hybrid DFT (HSE06) run on Ni2CuAl4 in R3m finished: formation energy = -0.20 eV per atom
DFT (PBEsol) run on La2Ni4CoSi3 in P-4m2 finished: magnetic moment = 0.21 μB per atom
HSE12s run on TiPd2 in I4/mmm finished: calculated band gap = 0.00 eV
r2SCAN+D3(BJ) run on Nb2MoVS8 in Pmm2 finished: magnetic moment = 0.19 μB per atom
rVV10 run on C2H4N2O2 in P21/c, at 1.5 GPa finished: electron effective mass = 1.21 electron masses
DFT (r2SCAN) run on Co2RhNi2Al5 in Amm2, biaxially strained by +1% in the (010) plane, cell otherwise fixed finished: mean distance to the nearest neighbour = 2.481 Å, shortest distance from Rh to its first shell of neighbours = 2.498 Å, longest distance from Rh to its first shell of neighbours = 2.918 Å
GLLB-SC run on Cd3Pb2Se3TeS in Cm finished: electron effective mass = 0.43 electron masses
GW (G₀W₀@HSE06) run on ordered NaAl0.25Ga0.75O2 in P1 finished: calculated band gap = 6.24 eV
DFT (r2SCAN) run on Hf6CoSe2 in P-62m finished: volume = 18.6 Å³ per atom
LDA (VWN) run on SbOBr in P4/nmm, (001) in-plane biaxial strain of +3% finished: electron effective mass = 0.33 electron masses
DFT (LDA) run on Fe3CoPtNi in P4mm finished: density of states within about 0.2 eV of the Fermi level = 1.024 states/eV per atom, spin polarisation near the Fermi level = -62.85 %, largest spin moment on one atom = 2.770 μB
AM05 run on Ca2TiRh3 in R-3m (remark: doubtful: it includes the strain energy of another functional's geometry) finished: formation energy = -0.43 eV per atom
DFT (r2SCAN) run on Co3Ni4Pd in P2/m finished: magnetic moment = 1.11 μB per atom
hybrid DFT (HSE06) run on ZrMoSi in I4/mmm (remark: doubtful: it includes the strain energy of another functional's geometry) finished: formation energy = -0.72 eV per atom
optB88-vdW run on C6Br6 in P21/c finished: electron effective mass = 0.64 electron masses
DFT (PBEsol) run on Cu2InGa4 in C2/m finished: volume = 17.0 Å³ per atom
DFT (PBEsol) run on MnNi2 in P21/m finished: lattice constant a = 2.480 Å, lattice constant b = 4.032 Å, lattice constant c = 6.572 Å, density = 8.863 g/cm³, mean distance to the nearest neighbour = 2.457 Å, β of the conventional cell = 100.8 °
DFT (r2SCAN) run on NiAg2CuO4 in P2/m finished: volume = 11.5 Å³ per atom
DFT (PBEsol) run on Li2BeSiTe4 in P1, biaxially strained by +4.5% in the (001) plane, cell otherwise fixed (remark: doubtful) finished: electron effective mass = 0.46 electron masses
DFT (PBEsol) run on TiV3Mo8 in P-4m2 finished: density of states within about 0.4 eV of the Fermi level = 1.155 states/eV per atom, spin polarisation near the Fermi level = 9.78 %, largest spin moment on one atom = 0.624 μB
hybrid DFT (HSE06) run on Ta2Mo5 in C2/m finished: volume = 16.0 Å³ per atom
hybrid DFT (HSE06) run on NiCdF6 in R-3, uniaxial [0001] strain of -1% finished: calculated band gap = 3.86 eV
DFT (r2SCAN) run on ZrTiPd2Si4 in Pm, -1.5% biaxial strain in the (001) plane finished: lattice constant a = 4.774 Å, lattice constant b = 3.651 Å, lattice constant c = 7.163 Å, density = 6.175 g/cm³, mean distance to the nearest neighbour = 2.451 Å, shortest distance from Ti to its first shell of neighbours = 2.483 Å
rSCAN run on W2C in P-31m, (11-20) in-plane biaxial strain of +2% finished: density of states within about 0.2 eV of the Fermi level = 0.572 states/eV per atom, energy relative to the unstrained cell = 18.46 meV/atom, mean in-plane stress, positive in tension = 11.53 GPa